Simulation summary

We ran r2SCAN+rVV10//rev-vdW-DF2 on SiCl on Ru(0001) (remark: the same calculation in rev-vdW-DF2 missed its lab check) and found that its formation energy (against SiH4(g), HCl(g) and H2(g)) is -2.81 eV.